Computed values

Calculations on hexagonal rhodium monoboride with r2SCAN+rVV10 yield a ΔHf of -0.43 eV atom⁻¹. With r2SCAN meta-GGA, we obtain for BaRh8Ga6Bi2 (P4/mmm, #123) a ΔHf of -0.67 eV atom⁻¹. With DFT (PBEsol), we obtain for Cu15BeB16PSe31 (P1, #1) a ΔHf of -0.14 eV atom⁻¹. With r2SCAN meta-GGA, we obtain for Na2Si6O13 (Aea2) a ΔHf of -2.89 eV atom⁻¹. With r2SCAN+rVV10, we obtain for NaBiSe2 (R-3m) a ΔHf of -0.86 eV atom⁻¹. With DFT-LDA, we obtain for YThBeAl2Si3 (P3m1, #156) a ΔHf of -0.47 eV atom⁻¹. Calculations on In2S3 (R-3c) with DFT (PBEsol) yield a ΔHf of -0.58 eV atom⁻¹. In the lab, In2S3 (I41/amd) shows a formation enthalpy of -355.8 kJ/mol, or -0.7375 eV/atom (298 K). With r2SCAN meta-GGA, we obtain for LuSc5WN8 (Immm) a ΔHf of -1.77 eV atom⁻¹.